When Mg on B's site next to a vacancy of N in h-BN (P63/mmc) (at the measured lattice, charge -2) is calculated with r2SCAN (remark: the vacancy's electrons may be shared out unevenly), the Bader charge of N (mean over 2 atoms 3.0 Å from the defect's centre) is -2.24 e, the Bader charge of B (mean over 2 atoms 3.4 Å from the defect's centre) is 2.21 e and the Bader charge of B (mean over 3 atoms 3.5 Å from the defect's centre) is 2.21 e.

When an N atom (in C9H24N3Zr; bonded to 2 C and Zr; N-C 1.45 Å, N-Zr 2.03 Å; one of 2 alike) of the adsorbed product of the step O-H* + Zr(NEtMe)4 → O-Zr(NEtMe)3* + HNEtMe on amorphous Ta2O5 with a surface OH density of 4.7 nm⁻² (surface coverage 0.79 nm⁻²) is calculated with r2SCAN on r2SCAN+rVV10 geometries (remark: one small patch, and a learned potential made the glass; the surface is metastable, as it has a lower form; the product may have lower forms), the Bader charge of N (ground state) is -1.29 e, the Bader charge of N (with the core hole, counting its charge) is -1.20 e and the adsorbate's gain of Bader electrons with the core hole (which overstates the charge transfer) is 0.12.